Simulation summary

formula & symmetry & system & functional & remark & result \\
\hline
TaN & P-62m & r2SCAN structure & DFT (r2SCAN) & - & ballistic conductance per area (across the (0001) plane) 0.175 ×10¹⁵ S/m²; ballistic conductance per area (across the (10-10) plane) 0.196 ×10¹⁵ S/m²; ballistic conductance per area (across the (11-20) plane) 0.206 ×10¹⁵ S/m²; ballistic conductance per area (across the (10-11) plane) 0.202 ×10¹⁵ S/m² \\
CaPtAs & I41md & r2SCAN structure & DFT (r2SCAN) & - & ballistic conductance per area (across the (001) plane) 0.170 ×10¹⁵ S/m²; ballistic conductance per area (across the (100) plane) 0.328 ×10¹⁵ S/m²; ballistic conductance per area (across the (110) plane) 0.368 ×10¹⁵ S/m²; ballistic conductance per area (across the (101) plane) 0.328 ×10¹⁵ S/m²; ballistic conductance per area (across the (111) plane) 0.367 ×10¹⁵ S/m² \\
NbNiSi & Pnma & r2SCAN structure, axes b < a < c & hybrid DFT (HSE06) & - & ballistic conductance per area (across the (001) plane) 0.378 ×10¹⁵ S/m²; ballistic conductance per area (across the (100) plane) 0.490 ×10¹⁵ S/m²; ballistic conductance per area (across the (010) plane) 0.306 ×10¹⁵ S/m²; ballistic conductance per area (across the (110) plane) 0.348 ×10¹⁵ S/m²; ballistic conductance per area (across the (101) plane) 0.445 ×10¹⁵ S/m²; ballistic conductance per area (across the (011) plane) 0.334 ×10¹⁵ S/m² \\
LuRuB2 & Pnma & r2SCAN structure, axes b < a < c & LAK & - & ballistic conductance per area (across the (001) plane) 0.332 ×10¹⁵ S/m²; ballistic conductance per area (across the (100) plane) 0.315 ×10¹⁵ S/m²; ballistic conductance per area (across the (010) plane) 0.357 ×10¹⁵ S/m²; ballistic conductance per area (across the (110) plane) 0.335 ×10¹⁵ S/m²; ballistic conductance per area (across the (101) plane) 0.320 ×10¹⁵ S/m²; ballistic conductance per area (across the (011) plane) 0.351 ×10¹⁵ S/m² \\
YRe4Si2 & P42/mnm & r2SCAN structure & r2SCAN with spin–orbit coupling & - & ballistic conductance per area (across the (001) plane) 0.560 ×10¹⁵ S/m²; ballistic conductance per area (across the (100) plane) 0.323 ×10¹⁵ S/m²; ballistic conductance per area (across the (110) plane) 0.309 ×10¹⁵ S/m²; ballistic conductance per area (across the (101) plane) 0.528 ×10¹⁵ S/m²; ballistic conductance per area (across the (111) plane) 0.503 ×10¹⁵ S/m² \\
Nb3Te & Pm-3n & r2SCAN structure & r2SCAN with spin–orbit coupling & - & ballistic conductance per area (across the (001) plane) 0.612 ×10¹⁵ S/m²; ballistic conductance per area (across the (110) plane) 0.562 ×10¹⁵ S/m²; ballistic conductance per area (across the (111) plane) 0.564 ×10¹⁵ S/m² \\
ZrIr & Cmcm & - & TASK & not checked against measurements & ballistic conductance per area (across the (111) plane) 0.554 ×10¹⁵ S/m²; ballistic conductance per area (mean over all planes) 0.437 ×10¹⁵ S/m² \\
K3Au5Pb & Imma & r2SCAN structure, axes a < c < b & r2SCAN with spin–orbit coupling & - & ballistic conductance per area (across the (111) plane) 0.172 ×10¹⁵ S/m² \\
PdTl2 & I4/mcm & r2SCAN structure & r2SCAN with spin–orbit coupling & - & ballistic conductance per area (across the (001) plane) 0.431 ×10¹⁵ S/m²; ballistic conductance per area (across the (100) plane) 0.482 ×10¹⁵ S/m²; ballistic conductance per area (across the (110) plane) 0.465 ×10¹⁵ S/m²; ballistic conductance per area (across the (101) plane) 0.444 ×10¹⁵ S/m²; ballistic conductance per area (across the (111) plane) 0.466 ×10¹⁵ S/m² \\
LaIrGe & I41md & r2SCAN structure & DFT (PBEsol) & - & ballistic conductance per area (across the (001) plane) 0.177 ×10¹⁵ S/m²; ballistic conductance per area (across the (100) plane) 0.227 ×10¹⁵ S/m²; ballistic conductance per area (across the (110) plane) 0.225 ×10¹⁵ S/m²; ballistic conductance per area (across the (101) plane) 0.229 ×10¹⁵ S/m²; ballistic conductance per area (across the (111) plane) 0.227 ×10¹⁵ S/m² \\
Mo3B2 & P4/mbm & r2SCAN structure & DFT (r2SCAN) & - & ballistic conductance per area (across the (001) plane) 0.791 ×10¹⁵ S/m²; ballistic conductance per area (across the (100) plane) 0.906 ×10¹⁵ S/m²; ballistic conductance per area (across the (110) plane) 0.876 ×10¹⁵ S/m²; ballistic conductance per area (across the (101) plane) 0.791 ×10¹⁵ S/m²; ballistic conductance per area (across the (111) plane) 0.803 ×10¹⁵ S/m² \\
Sr2N & R-3m & r2SCAN structure & DFT (PBEsol) & without dispersion, so weakly bound layers or chains may lie too far apart & ballistic conductance per area (across the (0001) plane) 0.0847 ×10¹⁵ S/m²; ballistic conductance per area (across the (10-10) plane) 0.251 ×10¹⁵ S/m²; ballistic conductance per area (across the (11-20) plane) 0.251 ×10¹⁵ S/m²; ballistic conductance per area (across the (10-11) plane) 0.249 ×10¹⁵ S/m² \\